{"compound": "Bi2MnHfS6", "space_group": "C2/m", "method": "r2SCAN+rVV10", "maximum local magnetic moment [μ_B]": 4.33, "magnetic polarization J [T]": 0.00, "ferromagnetic stabilization energy relative to the lowest competing magnetic order [meV per magnetic atom]": -14}
{"compound": "Ge3Se7", "space_group": "C2", "method": "r2SCAN+rVV10", "density [g/cm^3]": 4.67, "energy relative to competing phases [meV/atom]": 9, "cohesive energy [eV/atom]": 3.37, "experimental value": "Ge0.30Se0.70 (alloy, amorphous): density 4.34 g/cm³"}
{"compound": "AuGaZrO4", "space_group": "P-1", "method": "r²SCAN", "V/N [Å^3/atom]": 13.6}
{"compound": "Ni2Sc2O5", "space_group": "Pbam", "method": "r2SCAN+U", "remark": "the magnetic order is undecided", "magnetic moment [μ_B/atom]": 0.22}
{"compound": "CoPd2ZrO6", "space_group": "P-1", "method": "r2SCAN+U", "density [g/cm^3]": 6.69, "energy relative to competing phases [meV/atom]": 46}
{"compound": "SrTiO2(TeO3)", "space_group": "P2_1", "method": "r²SCAN", "V/N [Å^3/atom]": 14.6}
{"compound": "GaO", "space_group": "Pbca", "method": "r2SCAN+rVV10", "ΔE_f [eV/atom]": -1.80}
{"compound": "BaMnO2", "space_group": "C2/c", "method": "r²SCAN", "magnetic moment [μ_B/atom]": 0.00}
{"compound": "Fe3Co2Al8", "space_group": "I-43m", "system": "double counting: fixed, bands: pbesol, kelvin: 600", "method": "PBEsol+DMFT at 600 K with a fixed double counting, paramagnetic", "E_g (DMFT, paramagnetic) [eV]": 0.0, "m*/m_DFT from DMFT": 2.39, "DMFT-calculated electronic heat capacity coefficient per f.u. [mJ/(mol K²)]": 106.6, "maximum single-axis long-lived local moment of the paramagnetic phase from DMFT [μ_B]": 1.19, "largest equal-time local moment along one axis in DMFT [μ_B]": 2.00}
{"compound": "SrCuO2", "space_group": "P4_2/mmc", "method": "HSE06", "ΔE_f [eV/atom]": -1.73}
{"compound": "ThCo2", "space_group": "P4_332", "method": "r²SCAN", "maximum local magnetic moment [μ_B]": 1.40, "magnetic polarization J [T]": 0.41, "absolute DOS spin polarization at E_F [%]": 10, "ferromagnetic stabilization energy relative to the lowest competing magnetic order [meV per magnetic atom]": 50}
{"compound": "SnWO4", "space_group": "Pnna", "method": "r2SCAN+rVV10", "computed min. direct gap [eV]": 1.43, "experimental value": "SnWO4 (β, cubic, P213): band gap 2.6 eV"}
{"compound": "AgInO(AsO4)", "space_group": "P2_1/m", "method": "r2SCAN+rVV10", "maximum local magnetic moment [μ_B]": 0.38, "magnetic polarization J [T]": 0.00}
{"compound": "GdIBr", "space_group": "R3m", "method": "r2SCAN+rVV10", "shear modulus [GPa]": 13, "modulus of elasticity [GPa]": 34}
{"compound": "BaSrCu2S3", "space_group": "P21", "method": "r²SCAN", "ΔE_f [eV/atom]": -1.47}
{"compound": "ErCoGe", "space_group": "Pnma", "method": "r²SCAN", "remark": "4f levels left out", "computed band gap [eV]": 0.00}
{"compound": "YFeAsO6", "space_group": "P1", "method": "r2SCAN+U+rVV10", "V/N [Å^3/atom]": 11.7}
{"compound": "MoCuSi2", "space_group": "Immm", "method": "r²SCAN", "V/N [Å^3/atom]": 13.1}
{"compound": "LaAlTcO5", "space_group": "C2/c", "method": "r²SCAN", "density [g/cm^3]": 5.58, "energy relative to competing phases [meV/atom]": 27, "cohesive energy [eV/atom]": 6.36}
{"compound": "Fe2PdAg", "space_group": "P4/mmm", "method": "r²SCAN", "V/N [Å^3/atom]": 14.1}
{"compound": "(101)-oriented Mn2Fe5GaN8 surface", "space_group": "Cm", "method": "r²SCAN", "surface energy [J/m²]": 1.32}
{"compound": "MoSe", "space_group": "P2_1/m", "method": "r2SCAN+rVV10", "ΔE_f [eV/atom]": -0.47, "experimental value": "Mo6Se6 (phase not stated): formation enthalpy -478.4 kJ/mol (298 K, fluorine combustion calorimetry)"}
{"compound": "TaNiB", "space_group": "Pnma", "system": "(101) surface, no spin", "method": "r²SCAN", "work function [eV]": 4.90}
{"compound": "ordered Li3Mg3Ga0.5Al0.5P4", "space_group": "F-43m", "system": "gap: own, wavelength: 1030, thickness: 500", "method": "r2SCAN with independent particles and r2SCANh's gap", "polarization-dependent absorption edge shift [eV]": 0.00, "α(1030 nm) [per μm]": 0.00, "maximum theoretical power conversion efficiency (PCE) of a solar absorber layer 500 nm thick [%]": 9.0, "independent-particle electronic dielectric constant": 6.38}
{"compound": "Rb4KBaMg8Ga8(NO)F48·2H2O", "space_group": "P1", "method": "r²SCAN", "density [g/cm^3]": 3.46, "energy relative to competing phases [meV/atom]": 23, "cohesive energy [eV/atom]": 4.42}
{"compound": "BiGa3O6", "space_group": "C2/c", "method": "r²SCAN", "magnetic moment [μ_B/atom]": 0.00}
{"compound": "GaTi3N4", "space_group": "Pm", "method": "r²SCAN", "density [g/cm^3]": 5.27, "energy relative to competing phases [meV/atom]": 192, "cohesive energy [eV/atom]": 5.93, "DOS at E_F [per eV per atom]": 0.28}
{"compound": "Mg2Cr2S5", "space_group": "P-6m2", "method": "r2SCAN+rVV10", "magnetic moment [μ_B/atom]": 0.00}
{"compound": "LaPd2VO6", "space_group": "P-1", "method": "r²SCAN", "V/N [Å^3/atom]": 14.4}
{"compound": "Fe8Ge2Si9", "space_group": "P4/mmm", "system": "double counting: fixed, bands: r2scan, kelvin: 600", "method": "r2SCAN+DMFT at 600 K with a fixed double counting", "magnetic-ion PDOS normalized to the total DOS at the poorer DMFT gap edge (0 when the gap is absent or determined by a wide band) [%]": 0.00}
{"compound": "Y2VO5", "space_group": "C2/c", "method": "r2SCAN+U", "remark": "the magnetic order is undecided", "maximum local magnetic moment [μ_B]": 0.71, "magnetic polarization J [T]": 0.10, "ferromagnetic stabilization energy relative to the lowest competing magnetic order [meV per magnetic atom]": 0.0}
{"compound": "SrNiHf2O6", "space_group": "C2/m", "method": "r2SCAN+U", "magnetic moment [μ_B/atom]": 0.00}